Simulation summary

At the DFT-r2SCAN level, Hf<sub>2</sub>Si<sub>4</sub>TaV in Pmmm, orthorhombic shows a mean density of states in a window of roughly ±0.2 eV centred on E<sub>F</sub> of 0.454 states/eV per atom.

According to DFT-PBEsol, LuO<sub>3</sub>Y in P3m1, trigonal (under uniaxial strain of +0.8% in the [0001] direction) has a cell volume per atom of 13 A^3/atom.

At the r²SCAN+rVV10 level, HgBi2 in Fmmm shows a theoretical band gap E<sub>g</sub> of 0.0 eV.

According to SevenNet-l3i5 (machine-learned potential), GeNiPd in P-62m, hexagonal has a bulk modulus B<sub>0</sub> of 154 GPa.